non-crystalline Ga2O3, Ga atom (with a share of the trapped electrons; neighbours O at 1.90 and 1.95 Å; H at 1.68 Å; nearest metal Ga at 2.47 Å; 1.2 Å from the defect) at an O vacancy with one H 2.4 Å away (charge -1; as H on metal; the missing O was bonded to 4 Ga; the metals nearest to the vacant site are Ga at 1.2 Å, Ga at 1.5 Å, Ga at 3.2 Å, Ga at 3.4 Å and Ga at 3.4 Å) by LAK ΔSCF on r2SCAN geometries (remark: not checked against measurements; a learned potential made the glass; metals trap two of the electrons; without the cell's charged background, about 0.2 eV higher per unit of positive charge) => core-level Ga 2p binding-energy shift (relative to its element's mean in the defect-free film) -0.04 eV
amorphous gallium zinc oxide with an atomic Ga:Zn ratio of 2:1, Ga atom (neighbours O at 1.82, 1.86 and 1.91 Å; H at 1.61 Å; nearest metal Ga at 3.06 Å; 1.61 Å from the defect) at an O vacancy with one H 3.6 Å away (charge -1; as H on metal; the missing O was bonded to 2 Ga and 1 Zn; the metals nearest to the vacant site are Ga at 1.5 Å, Ga at 1.6 Å, Zn at 2.1 Å, Ga at 3.2 Å and Ga at 3.2 Å) by LAK ΔSCF on r2SCAN geometries (remark: not checked against measurements; a learned potential made the glass; metals trap two of the electrons; includes a lasting rearrangement of the glass; without the cell's charged background, about 0.2 eV higher per unit of positive charge) => core-level Ga 2p binding-energy shift (relative to its element's mean in the defect-free film) 0.20 eV
amorphous gallium zinc oxide with an atomic Ga:Zn ratio of 1:1, Ga atom (neighbours O at 1.79, 1.83, 1.89 and 1.99 Å; nearest metal Zn at 2.76 Å; 2.69 Å from the defect) at an O vacancy (charge +2; the missing O was bonded to 2 Ga and 1 Zn; nearest metals Ga at 1.8 Å, Zn at 2.5 Å, Ga at 2.6 Å, Ga at 2.7 Å and Ga at 3.4 Å) by HSE06 ΔSCF on r2SCAN geometries (remark: not checked against measurements; a learned potential made the glass; includes a lasting rearrangement of the glass; without the cell's charged background, about 0.2 eV higher per unit of positive charge) => core-level Ga 2p binding-energy shift (relative to its element's mean in the defect-free film) 1.04 eV
amorphous indium gallium oxide with an atomic In:Ga ratio of 1:5, Ga atom (with a share of the trapped electrons; neighbours O at 1.86, 1.90 and 1.98 Å; nearest metal Ga at 2.48 Å; 3.52 Å from the defect) at interstitial H (charge -1; as a hydroxyl; nearest metals Ga at 2.4 Å, Ga at 2.5 Å, In at 2.6 Å, Ga at 3.0 Å and Ga at 3.1 Å) by LAK ΔSCF on r2SCAN geometries (remark: not checked against measurements; a learned potential made the glass; metals trap two of the electrons, and in HSE06 such forms are almost never as stable as charge +1; without the cell's charged background, about 0.2 eV higher per unit of positive charge) => core-level Ga 2p binding-energy shift (relative to its element's mean in the defect-free film) -0.49 eV